Simulation summary

- adsorbed SiH2CH3 on tetragonal MoSi2(112) (Si termination, 12.1 O/nm² preadsorbed), 1.24 nm² of surface per periodic cell: rev-vdW-DF2 (remark: the surface itself rearranges; the layer has a lower arrangement that the search missed; may include a further rebuilding of the surface) shortest bond from adsorbate Si to surface Si 2.38 Å, C-H bond length within the adsorbate 1.10 Å, C-Si bond length within the adsorbate 1.88 Å, Si-H bond length within the adsorbate 1.50 Å
- zirconium disilicide (space group Cmcm, orthorhombic), Ga_Zr: r2SCAN Bader charge of Ga 0.24 e, magnetic moment of Ga 0 μB, relaxation volume 3.0 Å³, shortest Ga-Si distance 2.61 Å
- La,H-codoped polar orthorhombic ZrO2 (Pca2₁) with La on 3.12% of cation sites and H on 1.56% of anion sites, cell and ions relaxed to zero stress, single Zr31LaO63H SQS cell: PBEsol (remark: not checked against measurements) mean optical permittivity 5.51
- gas-phase ligand exchange BCl3 + Si(CH3)3(N(CH3)2) → BCl2N(CH3)2 + SiCl(CH3)3: PW6B95-D3(BJ)//ωB97X-D3(BJ) (remark: not checked against measurements) reaction enthalpy at 298 K -125.6 kJ/mol
- hydroxylated monoclinic HfO2(-111), with 2.3 terminal OH and 2.3 bridging OH per nm², reaction O-H* + AlHMe2 → O-AlMe2* + H2 (first ligand exchange), 1.31 nm² cell: r²SCAN+rVV10 (remark: this method missed its lab check on barriers) activation barrier (from the adsorbed state) 0.89 eV, transition-state energy (relative to the separated reactants) -1.88 eV, reverse barrier (from the adsorbed products) 1.37 eV
- non-crystalline In–Ga–Zn oxide with [In]:[Ga]:[Zn] = 3:2:1, O atom (bonded to 3 In and 1 Ga at 1.83 to 2.57 Å), sample 8, generated by quenching, no defect introduced: r²SCAN with semicore states (remark: such values missed their lab check; a learned potential made the glass; the sign means little, as η is near 1) quadrupole coupling C_Q of ¹⁷O -1.98 MHz
- the aqueous cleavage of the Ti-N bond of Ti(OH)3-NHTi(OH)3 (a cluster model of the oxidised surface of a nitride of Ti) by water, 3 further explicit waters, in pure water, hydrolysis: PBE0-D3(BJ)/SMD//B3LYP-D4 (remark: this method missed its lab check; the change with temperature is unreliable; the metal has fewer neighbors than in many solids, so may react far more easily than its film; the metal may hold too few waters; ωB97M-V's barriers on metals are below measured ones; forms with a further bridge, which can be much lower, were left out) log10 of the Eyring rate per bond in s⁻¹ (80 °C, in pure water) 9.8, log10 of the Eyring rate per bond in s⁻¹ (160 °C, in pure water) 9.6
- palladium monosilicide (space group Pnma, orthorhombic), free-standing wire, 0.43 nm across and running along [001],, 6 atoms per unit cell, composition Pd3Si3, T = 300 K, transport along the wire axis: PBEsol on rescaled r²SCAN geometries (remark: not checked against measurements; partly reconstructed from the ideal cut) ballistic conductance (Fermi level shifted by -0.2 eV) 0.0251 G₀, ballistic conductance (Fermi level shifted by -0.1 eV) 0.0005 G₀, ballistic conductance (Fermi level shifted by +0.1 eV) 0.0008 G₀, ballistic conductance (Fermi level shifted by +0.2 eV) 0.0379 G₀
- amorphous Ga-Zn oxide (Ga:Zn = 1:5), O atom (bonded to 4 Zn at 1.88 to 2.05 Å), defect-free, quenched sample 5: r²SCAN with semicore states (remark: such values missed their lab check; a learned potential made the glass) quadrupole coupling C_Q of ¹⁷O 2.72 MHz
- InP(110) surface without adsorbates, recoil ejection of P from the surface, kicked atom P (3 P-In bonds to the surface, height 0.01 Å below the highest atom), launched at 25° to the outward surface normal, azimuth random among open directions, cell area 1.47 nm², 0 K: RPBE on r²SCAN geometries (remark: not checked against measurements) frozen-atom removal energy (to take neutral P far away with every atom frozen) 4.83 eV
- adsorbed Ti monomer on Rh(111) stretched biaxially by 1.5%: r²SCAN+rVV10 (remark: this method missed its lab check on metal adatoms; the slab's magnetism may be an artefact) adsorption energy from the free atom (negative if bound) -6.273 eV
- 2H-MoS2 (space group P63/mmc), Cl on S's site next to interstitial H, 2H polytype, at the measured lattice, charge -1, Cs symmetry, local vibrational mode: the highest of 4, mainly a stretch of Mo-H: HSE06 harmonic wavenumber (72-site cell, one k-point) 1307 cm-1
- NbSi2 (space group P6222), free-standing 0.59 nm diameter [2-1-10] nanowire, 9 atoms per repeat, as Nb3Si6, 300 K, current along the wire: r2SCAN (remark: not checked against measurements; partly reconstructed from the ideal cut; magnetic here, unlike the bulk, perhaps spuriously; functionals differ widely on its moments; another spin state competes) ballistic conductance (Fermi level shifted by -0.2 eV) 1.65 G₀, ballistic conductance (Fermi level shifted by -0.1 eV) 2.02 G₀, ballistic conductance (Fermi level shifted by +0.1 eV) 2.36 G₀, ballistic conductance (Fermi level shifted by +0.2 eV) 1.17 G₀
- PdCl2 bulk (space group Pnnm), etch reaction PdCl2(s) + en(g) → PdCl2(en)(g) (en = ethylenediamine): RPBE//r²SCAN+rVV10 (remark: only r2SCAN+rVV10 has a lab check's verdict) overall reaction energy per atom removed -0.87 eV
- a-InGaZnO4 (cooling rate 3 K/ps), O atom (bonded to 2 In and 2 Zn; 3.08 Å from the defect) at an O vacancy with one H 3.4 Å away (charge -1; as H on metal; the missing O was bonded to 2 Ga and 2 Zn; the metals nearest to the vacant site are Zn at 1.3 Å, Zn at 1.6 Å, Ga at 2.3 Å, In at 2.8 Å and Ga at 3.2 Å): LAK on r²SCAN geometries (remark: such values missed their lab check; a learned potential made the glass; it may ionize in a larger cell; metals trap two of the electrons, and in HSE06 such forms are almost never as stable as charge +1; the sign means little, as η is near 1) quadrupole coupling C_Q of ¹⁷O -2.47 MHz
- InGaAs2, As knock-on, CuAu-type ordered zinc blende, 2 Ga + 2 In nearest neighbours, 144-atom supercell, 0 K, PKA ≈3° from [-1-1-1] and 2° from the nearest bond, impact parameter 0.1 Å to the In atom 2.6 Å ahead along the path: r²SCAN molecular dynamics farthest excursion of the struck atom (after a recoil of 6.91 eV) 0.90 Å, farthest excursion of the struck atom (after a recoil of 8.29 eV) 0.97 Å, farthest excursion of the struck atom (after a recoil of 9.95 eV) 1.01 Å, farthest excursion of the struck atom (after a recoil of 10.9 eV) 1.11 Å, farthest excursion of the struck atom (after a recoil of 11.9 eV) 1.22 Å
- Ce_Ti-doped cubic SrTiO3 (Pm-3m) at 6.25% Ti-site occupancy (1.0×10^21 cm^-3), without spin-orbit coupling, periodic arrangement of neutral dopant atoms, undoped bulk r2SCAN cell dimensions: HSE06 on r²SCAN geometries (remark: not checked against measurements; forms that distort the whole host were lower) band velocity relative to the undoped band's (corrected for the array's band folding, conduction band, at the level that one electron per dopant would reach) 1, spectral weight kept by the unfolded band (conduction band, at the level that one electron per dopant would reach) 75 %, share of the band on Ce (conduction band, at the level that one electron per dopant would reach) 0.3 %, share of the band on the replaced atom before doping (conduction band, at the level that one electron per dopant would reach) 6.0 %
- interstitial H near the interface of amorphous ZrO2 on amorphous Al2O3, 1.9 Å into the amorphous ZrO2 from interface 2, bonded to 1 O at charge +1, bonded to 2 Zr at charge -1: TASK (remark: one site in one model; a metastable level in HSE06; the glass itself may hold the carrier; the H stays a proton, with its electrons on the stack's own atoms; the same calculation in HSE06 missed its lab check) transition level above valence band of amorphous ZrO2 (+1/0) 3.90 eV
- hexagonal La2O3 (space group P-3m1), Bi on La's site, charge +1, spin 1/2, about C3v symmetry, nucleus: La with 7 O at 2.35 to 2.74 Å, 3.58 Å from the atom with the most spin, mean of 3 alike: HSE06 (remark: this charge is never the stable one) net spin on the atom (in its Voronoi cell) -0.003 electrons, net d spin on the atom (in its PAW sphere) -0.001 electrons
- amorphous Ga-Zn mixed oxide with a molar Ga-to-Zn ratio of 2:1, O atom (of those within 4 Å) whose 1s level changes most at an O vacancy holding one H (charge -1; with two electrons trapped on metals): r²SCAN ΔSCF (remark: not checked against measurements; a learned potential made the glass; some sites may ionize in a larger cell; some sites include a lasting rearrangement of the glass) scatter (1σ) of the core-level O 1s binding-energy shift (over 26 sites) 0.40 eV
- substitutionally Sb-doped MgZnO2 (Pmc21, 6.25% of Mg sites, 1.3×10²¹ cm⁻³), chemically ordered alloy, neutral supercell dopants, host r2SCAN lattice constants, m site symmetry, SOC neglected: LAK on r²SCAN geometries (remark: the same calculation in HSE06 missed its lab check; another form is close in energy, and other methods may prefer it; the mass is rough, as the band is strongly mixed) optical effective mass of the electrons 0.688 m_e, unscreened plasma energy 1.63 eV
- w-aluminium nitride, Pt_Al, charge +1, spin 1, about C3v symmetry, nucleus: Pt with 4 N at 2.03 to 2.05 Å, part of the defect and with the most spin: DD-PBE0 on HSE06 geometries (remark: transition-metal guests' couplings missed their lab check; much of the isotropic part may be the PAW potential's error; the orbital term is left out, and may be large) isotropic ¹⁹⁵Pt hyperfine coupling a -878 MHz
- amorphous In-Ga mixed oxide with a molar In-to-Ga ratio of 1:5, Ga atom (bonded to 5 O; 3.50 Å from the defect) at interstitial H (charge -1; as H on metal; nearest metals Ga at 1.6 Å, In at 2.0 Å, In at 3.3 Å, Ga at 3.4 Å and Ga at 3.5 Å): LAK on r²SCAN geometries (remark: such values missed their lab check; a learned potential made the glass; usually not the lowest form at this charge) quadrupole coupling C_Q of ⁷¹Ga -10.9 MHz
- β-Si3N4(0001) slab with 6.0 NH2 and 6.0 NH surface sites per nm², reaction B-N-H* + AlMe3 → B-N-AlMe2* + CH4 (next cycle's ligand exchange; following N-H* + BCl3 → N-BCl2* + HCl and then N-BCl2* + NH3 → N-BCl(NH2)* + HCl and then N-BCl(NH2)* + NH3 → N-B(NH2)2* + HCl; the grafted B is bonded to one NH of the surface), calculated in a cell of 1.50 square nanometers: RPBE//r²SCAN+rVV10 (remark: r2SCAN+rVV10 missed its lab check on barriers) activation barrier (from the adsorbed state) 1.24 eV, transition-state energy (relative to the separated reactants) 0.72 eV, reverse barrier (from the adsorbed products) 1.58 eV
- short-circuited TiN(111)/Hf0.5Zr0.5O2(001)/TiN(111) capacitor with a polar Pca2_1 film and N-terminated electrodes, 8 cation planes thick, ordered alloy, rock-salt TiN strained to fit the film, abrupt single-domain model, polarization counted from cubic fluorite, with 1/2 O removed for each outermost cation at its top interface: PBEsol on r²SCAN+rVV10 geometries (remark: not checked against measurements; an electrode reconstructed) difference between the polarities in the two interfaces' mean electron barrier (polarized up minus down) -0.72 eV, energy difference between the polarities (polarized up minus down) 0.19 J/m²
- amorphous Ga-Zn oxide (Ga:Zn = 5:1), Ga atom (neighbours O at 1.87, 1.95, 2.00 and 2.02 Å; H at 1.69 Å; nearest metal Ga at 2.99 Å; 1.69 Å from the defect) at an O vacancy holding two H (charge 0; as two H on metals; the missing O was bonded to 2 Ga and 1 Zn; nearest metals Ga at 1.7 Å, Ga at 1.9 Å, Zn at 2.0 Å, Ga at 3.0 Å and Ga at 3.2 Å): HSE06 ΔSCF on r²SCAN geometries (remark: not checked against measurements; a learned potential made the glass) core-level Ga 2p binding-energy shift (relative to its element's mean in the defect-free film) -0.39 eV
- the aqueous cleavage of the Ti-N bond of TiF3-NH2 (a cluster model of the oxidised surface of a nitride of Ti) by HF2⁻, 3 further explicit waters, etchant at 1 mol/L, an alternative to the lowest path found, a path on which the metal first binds the new group: LC-ωPBE-D3(BJ)/SMD//B3LYP-D4 (remark: this method missed its lab check; the metal has fewer neighbors than in many solids, so may react far more easily than its film; the metal may hold too few waters; ωB97M-V's barriers on metals are below measured ones) Gibbs energy barrier at 25 °C (largest rise from the reactants or any minimum reached first) 59.3 kJ/mol
- rutile TiO2 with 1 Pb for Ti and 2 Ta for Ti in 16 formula units, lowest arrangement found, stress-free, space group P1, the ideal rutile cell's axes a ≤ b, single domain at 0 K and fixed strain: PBEsol (remark: the same calculation in r2SCAN+rVV10 missed its lab check; the rutile cell can't hold a distortion that may lower it; the cell is polar, so this may be a frozen ferroelectric's response; the gap is narrow, which makes responses unsure; undoped rutile TiO2 comes out much too soft) mean static permittivity 235, static permittivity along a 161, static permittivity along b 166, static permittivity along c 379
- SiO2(101) (α-cristobalite, single SiOH: 4.9 nm⁻²), C atom (in C6H18ClInSbSi2; bonded to 3 H and Si; one of 6 alike) of the adsorbed product of the step O-InCl2* + Sb(SiMe3)3 → O-InCl(Sb(SiMe3)2)* + SiMe3Cl (earlier: InCl3 monomer binds at O-H and loses Cl as HCl), 0.61 nm⁻² coverage: r²SCAN on r²SCAN+rVV10 geometries (remark: the product may have lower forms) Bader charge of C (ground state) -0.76 e, range of the initial-state C 1s shifts over the like atoms (highest less lowest) 0.44 eV
- theta-aluminium oxide, V_O-Hf_Al pair, ground-state configuration in each charge state: HSE06 (remark: not checked against measurements) transition level above valence band (0/-1) 5.65 eV, pressure coefficient of the transition level's height above the valence band (0/-1) 10 meV/GPa, pressure coefficient of the transition level's depth below the conduction band (0/-1) 35 meV/GPa
- Ir(111) covered by a quarter monolayer of fcc-hollow O in a (2×2) structure, band of the bend of CH bonded to two C and Ir (mixed with the C-C stretch of CH bonded to two C and Ir; the 2nd highest in wavenumber of 6 such; one mode per cell) at the reacting site after the step RuCp2 → Ru(C5H5)* + C5H5*, cell covering 1.0 square nanometres: rev-vdW-DF2 (remark: not checked against measurements; the product may have lower forms) infrared intensity (per cell, field normal to the surface) 0.1 km/mol
- Ru_Al substitution at the CSL Σ9 (221)[1-10] symmetric tilt boundary in NiAl (CsCl structure), solute on the Al site 0.2 Å away from the interface plane, boundary area of 0.74 nm² per solute atom: r2SCAN (remark: not checked against measurements) segregation energy from a substitutional site in bulk NiAl (negative if bound) -0.61 eV